DFT results

Calculations on hexavanadium tridecaoxide (C2/m, monoclinic) with RPBE//rev-vdW-DF2 (remark: not checked against measurements; open d shells are described poorly without a U) yield an E_f of -2.2 eV per atom. When it is measured, the formation enthalpy is -4420 kJ/mol (298 K).
With r2SCAN+rVV10, we obtain for a surface Mo atom (bonded to 10 Mo, and to Cl and Ta of the adsorbate; level with the adsorbate-free surface's top heavy atom; one of 2 alike) beside intact adsorbed TaCl5 on bare Mo(110) (coverage 0.89 per nm²) (remark: at best metastable, as a reacted form is lower) a shortest Mo–Mo bond length of 2.62 Å, a max. Mo-Mo bond distance of 3.20 Å, a distance from surface Mo to the bonded Cl atom of the adsorbate of 2.56 Å and a distance from surface Mo to the bonded Ta atom of the adsorbate of 2.68 Å.
Calculations on gaseous CrO2⁺ (doublet, cation of: chromium dioxide) with ωB97X-D3(BJ) yield a Cr–O distance (center to ligand) of 1.530 Å and a ∠O–Cr–O of 113 degrees.
Calculations on [Cu(C3H10N2)(H2O)3]²⁺ dissolved in water (square pyramidal, doublet, ligand bound by 2 amine N; ligand, in any protonation state: 1,3-diaminopropane) with ωB97M-V/SMD//B3LYP-D4 with no outer waters (remark: a structure keeps a stray imaginary mode) yield a highest occupied molecular orbital (HOMO) energy of -9.958 eV, a LUMO energy (may be a diffuse state) of -0.726 eV, a continuum solvation energy of -847.5 kJ/mol and a dipole moment in the center-of-mass frame of 3.96 D.
Calculations on a pair of neutral Li and O atoms in vacuum (lowest potential curve found, separated-atom asymptote set to zero) with scalar-relativistic Hartree-Fock (remark: not checked against measurements) yield a pair interaction energy at an interatomic distance of 1.2 Å of 0.636 eV and a pair interaction energy at an interatomic distance of 1.3 Å of -0.529 eV.
Calculations on a pair of neutral N and Hf atoms in vacuum (lowest electronic state found, unrestricted calculation) with scalar-relativistic MP2 (remark: unlike r2SCAN's) yield a difference between the numbers of majority- and minority-spin electrons at 0.45 Å of 1.
Calculations on a surface Al atom (bonded to 5 O; 1.4 Å below the adsorbate-free surface's top heavy atom) beside the adsorbed product of the step O-MoCl4* + H2O → O-MoCl3(OH)* + HCl (earlier: MoCl5 binds at O-H and loses Cl as HCl) on hydroxylated α-Al2O3(0001) slab carrying 15.3 bridging OH groups per square nanometer of surface (adsorbed at an areal density of 0.73/nm²) with r2SCAN+rVV10 (remark: the product may have lower forms) yield a shortest Al–O bond of 1.80 Å and a longest Al–O bond of 1.87 Å.
Calculations on a slab model of the orthorhombic Pca21 ZrO2 (101) surface (free-standing, 8 cation layers) (polar c axis, 1×2 supercell, 3 OH⁻ adsorbed on the positive surface and as many H⁺ on the negative surface per 74 Å² cell) with r2SCAN+rVV10 (remark: not checked against measurements) yield a cation interlayer distance d_1,2, counted from the positive polar face of 1.744 Å, a cation interlayer distance d_2,3, counted from the positive polar face of 1.776 Å, a cation interlayer distance d_3,4, counted from the positive polar face of 1.807 Å, a cation interlayer distance d_4,5, counted from the positive polar face of 1.840 Å, a cation interlayer distance d_5,6, counted from the positive polar face of 1.788 Å and a cation interlayer distance d_6,7, counted from the positive polar face of 1.894 Å.